Calculations on interstitial H in 3C-SiC (F-43m) (net spin 1 μB at charge 0 and 0 μB at charge -1, in a metastable form at charge 0) with r²SCAN (remark: one charge is never the lowest (negative U); such values missed their lab check) yield an emission width at 0 K (electron capture at charge 0) of 0.41 eV.
Calculations on the C(O)-Li(i) complex in low quartz (O2Si) (N↑ − N↓ equivalent to 2 μB at q = +1 and 1 μB at q = 0, higher-lying local minimum at q = 0) with DD-r2SCAN (remark: the pair isn't bound at some charges; such values missed their lab check) yield an emission width at 0 K (electron capture at charge +1) of 0.73 eV and an emission width at 0 K (hole capture at charge 0) of 0.72 eV.
Calculations on the point defect Zn(Y) in cubic O3Y2 (at the Y site with 6 O neighbors (average distance 2.28 Å), spin moment 0 μB in the -1 charge state and 1 μB in the -2 charge state) with r²SCAN (remark: it has rearranged away from the named sites; one charge is never the lowest (negative U); one vibration describes it poorly; one charge would lose its carrier to a band; the host also self-traps holes; such values missed their lab check) yield an emission width at 0 K (hole capture at charge -2) of 0.48 eV.
Calculations on C on O's site in hexagonal La2O3 (P-3m1) (net spin 0 μB at charge +4 and 1 μB at charge +3, in a metastable form at charge +3) with DD-r2SCAN (remark: it has rearranged away from the named sites; one charge is never the lowest (negative U); the host also self-traps holes; such values missed their lab check) yield an emission width at 0 K (hole capture at charge +3) of 0.59 eV.
With HSE, we obtain for vanadium (V, which isn't a vacancy) on Si's site in Si2N2O (Cmc21) (net spin 2 μB at charge -1 and 3 μB at charge -2) (remark: such values missed their lab check) an emission width at 0 K (hole capture at charge -2) of 0.61 eV.
With HISS, we obtain for the S(As)-H(i) complex in zinc-blende AsGa (N↑ − N↓ equivalent to 0 μB at q = +2 and 1 μB at q = +1, higher-lying local minimum at q = +2) (remark: one charge is never the lowest (negative U); the pair isn't bound at some charges; such values missed their lab check) an emission width at 0 K (electron capture at charge +2) of 0.15 eV.
With HSE, we obtain for N on S's site in 2H-MoS2 (P63/mmc) (net spin 1 μB at charge 0 and 0 μB at charge -1) (remark: such values missed their lab check) an emission width at 0 K (electron capture at charge 0) of 0.08 eV and an emission width at 0 K (hole capture at charge -1) of 0.07 eV.
Calculations on the Ge(Ga)-V(N) complex in wurtzite GaN (P6_3mc, no. 186) (N↑ − N↓ equivalent to 0 μB at q = +2 and 1 μB at q = +1, higher-lying local minimum at q = +1) with HSE (remark: the pair isn't bound at some charges; such values missed their lab check) yield an emission width at 0 K (hole capture at charge +1) of 0.37 eV.
Calculations on the Sc(Hf)-V(O) complex in monoclinic HfO2 (O site type: 4 × Hf at mean 2.20 Å, spin polarization 1 μB at q = 0 and 0 μB at q = -1, metastable minimum used for q = 0) with HSE (remark: the host also self-traps holes; such values missed their lab check) yield an emission width at 0 K (hole capture at charge -1) of 0.49 eV.
With DD-r2SCAN, we obtain for the point defect Au(C) in diamond (C) (total magnetization (μB): 2 for q = -1, 1 for q = -2) (remark: such values missed their lab check) an emission width at 0 K (electron capture at charge -1) of 0.15 eV and an emission width at 0 K (hole capture at charge -2) of 0.16 eV.
With HSE, we obtain for the point defect Re(Al) in corundum (Al2O3) (total magnetization (μB): 2 for q = +2, 3 for q = +1) (remark: such values missed their lab check) an emission width at 0 K (electron capture at charge +2) of 0.77 eV and an emission width at 0 K (hole capture at charge +1) of 0.70 eV.
Calculations on Mg on Hf's site next to a vacancy of O in HfZrO4 (Pc) (on the O site with 2 Hf + 1 Zr neighbours at a mean 2.11 Å, net spin 1 μB at charge -1 and 0 μB at charge -2, in a metastable form at charge -2) with DD-r2SCAN (remark: the host also self-traps holes; such values missed their lab check) yield an emission width at 0 K (hole capture at charge -2) of 0.51 eV.
Calculations on In on Zn's site next to a vacancy of Zn in wurtzite ZnO (P63mc) (net spin 2 μB at charge +1 and 1 μB at charge 0) with HISS (remark: such values missed their lab check) yield an emission width at 0 K (electron capture at charge +1) of 0.48 eV.
Calculations on the point defect Zn(Ti) in anatase O2Ti (total magnetization (μB): 2 for q = +2, 1 for q = +1) with HSE (remark: the same atoms are lower as another defect; such values missed their lab check) yield an emission width at 0 K (electron capture at charge +2) of 0.65 eV.
With HISS, we obtain for the O(N)-V(N) complex in beta-N4Si3 (N sites with 3 Si ligands, mean bond length 1.73 Å, and 3 Si ligands, mean bond length 1.74 Å, net spin moment 0 μB when the charge is 0 and 1 μB when it is -1, metastable geometry at charge -1) (remark: such values missed their lab check) an emission width at 0 K (hole capture at charge -1) of 0.61 eV.
With HSE, we obtain for Mg on B's site in h-BN (P63/mmc) (net spin 1 μB at charge 0 and 0 μB at charge -1) (remark: it has rearranged away from the named sites; such values missed their lab check) an emission width at 0 K (electron capture at charge 0) of 0.48 eV and an emission width at 0 K (hole capture at charge -1) of 0.42 eV.